First-principles data

Calculations on a surface O atom (bonded to Si, and to Mn of the adsorbate; accepting an H bond from O; 0.4 Å below the adsorbate-free surface's top heavy atom) beside the adsorbed product of the step O-H* + Mn(EtCp)2 → O-Mn(EtCp)* + EtCpH on hydroxylated α-cristobalite SiO₂(101) (single silanols, 4.9 OH/nm²) (0.61 nm⁻² coverage) with r2SCAN+rVV10 (remark: the product may have lower forms) yield a d(O–Si) of 1.59 angstrom, a surface–adsorbate O–Mn bond length of 1.93 angstrom and a H···A distance as acceptor A in O–H···A of 2.10 angstrom.
With r2SCAN+rVV10//rev-vdW-DF2, we obtain for the reaction Hf(NH2)I* → Hf(NH2)* + I* on Hf/N-terminated HfN(100) (remark: the same calculation in rev-vdW-DF2 missed its lab check; close to its periodic image, so may depend on the cell's size; no saddle was found on the path; the top lies below the separated reactants or products) a maximum energy along the proposed reaction path, relative to the adsorbed reactant of 0.78 eV.